DFT results

Y4(Te4O10)(SO4)4 (space group P-1) / r2SCAN / shear modulus G 22.0 GPa / Young's modulus 50.9 GPa / Poisson coefficient 0.16 / ρ 4.07 g/cm³ / incompressibility K 21.1 GPa / A^U 1.9
CaSn₂Te₄ (space group No. 63) / r²SCAN+rVV10 / shear modulus G 20.4 GPa / Young's modulus 52.0 GPa / Poisson coefficient 0.28 / ρ 5.82 g/cm³ / incompressibility K 36.9 GPa / A^U 0.81